formula  space group  theory  result  expt.
CaY intermetallic  R-3m  phonons alone in PBEsol, at 300 K  electron λ_mfp(300 K) 3.4 nm  -
Hf2CuSi4  Cmcm  phonons alone in r2SCAN, at 300 K  electron λ_mfp(300 K) 10.2 nm  -
Ti3SiC2 MAX phase  -  phonons alone in r2SCAN, at 300 K  electron λ_mfp(300 K) 9.0 nm; phonon-limited electrical resistivity at room temperature 18.80 μΩ-cm  resistivity 22 μΩ cm (312 MAX phase, 300 K)
cubic CaAuBi  -  the Boltzmann equation for a metal (on r2SCAN's electron-phonon coupling, with PBEsol's spin-orbit correction)  electron λ_mfp(300 K) 27.9 nm; phonon-limited electrical resistivity at room temperature (r2SCAN, including any spin-orbit correction) 43.10 μΩ-cm; r2SCAN square-wire resistivity ρ (w = 8 nm, T = 300 K, any SOC correction included) 148.8 μΩ-cm; Drude relaxation time at room temperature (r2SCAN, with any spin-orbit correction) 47.8 fs; maximum-to-minimum directional resistivity ratio from r2SCAN with any spin-orbit coupling correction 1.00; minimum over directions of the phonon-limited resistivity ρ at room temperature (r2SCAN, with SOC correction if any) 43.10 μΩ-cm  -
Ca2Pd2Ga intermetallic  C2/c  phonons alone in r2SCAN, at 300 K  electron λ_mfp(300 K) 20.8 nm; phonon-limited electrical resistivity at room temperature (r2SCAN, including any spin-orbit correction) 18.90 μΩ-cm  -
YPd intermetallic  Pnma  phonons alone in r2SCAN, at 300 K  electron λ_mfp(300 K) 6.4 nm  -
TiNb5C6 (titanium niobium carbide)  C2/m  phonons alone in r2SCAN, at 300 K  electron λ_mfp(300 K) 3.9 nm; phonon-limited electrical resistivity at room temperature 23.96 μΩ-cm  -
Cu4Au5 intermetallic  I4/mmm  the Boltzmann equation for a metal (on r2SCAN's electron-phonon coupling, with PBEsol's spin-orbit correction)  electron λ_mfp(300 K) 19.9 nm; phonon-limited electrical resistivity at room temperature 6.01 μΩ-cm; r2SCAN square-wire resistivity ρ (w = 8 nm, T = 300 K, any SOC correction included) 20.8 μΩ-cm; Drude relaxation time at room temperature (r2SCAN, with any spin-orbit correction) 18.8 fs; maximum-to-minimum directional resistivity ratio from r2SCAN with any spin-orbit coupling correction 1.03; minimum over directions of the phonon-limited resistivity ρ at room temperature (r2SCAN, with SOC correction if any) 5.88 μΩ-cm  -
BaPd2P2 (barium palladium phosphide)  I4/mmm  phonons alone in PBEsol, at 300 K  electron λ_mfp(300 K) 4.8 nm  -
TaNiB (tantalum nickel boride)  Cmcm  the Boltzmann equation for a metal (on r2SCAN's electron-phonon coupling, with PBEsol's spin-orbit correction)  electron λ_mfp(300 K) 9.2 nm; phonon-limited electrical resistivity at room temperature 21.93 μΩ-cm; r2SCAN square-wire resistivity ρ (w = 8 nm, T = 300 K, any SOC correction included) 26.1 μΩ-cm; Drude relaxation time at room temperature (r2SCAN, with any spin-orbit correction) 18.6 fs; maximum-to-minimum directional resistivity ratio from r2SCAN with any spin-orbit coupling correction 5.22; minimum over directions of the phonon-limited resistivity ρ at room temperature (r2SCAN, with SOC correction if any) 14.09 μΩ-cm  -
CaCu2Al3 intermetallic  P6/mmm  phonons alone in PBEsol, at 300 K  electron λ_mfp(300 K) 16.9 nm  -
CsCl-type RhAl  -  phonons alone in PBEsol, at 300 K  electron λ_mfp(300 K) 54.9 nm  -
Ti2PdC  P63/mmc  phonons alone in r2SCAN, at 300 K  electron λ_mfp(300 K) 3.1 nm; phonon-limited electrical resistivity at room temperature 39.23 μΩ-cm  -
Ni6Zn5Al intermetallic  P2/m  phonons alone in PBEsol, at 300 K  electron λ_mfp(300 K) 25.0 nm  -
RhAs (rhodium arsenide)  Pnma  phonons alone in PBEsol, at 300 K  electron λ_mfp(300 K) 4.4 nm  -
alpha-Ca  -  phonons alone in PBEsol, at 300 K  electron λ_mfp(300 K) 13.5 nm  -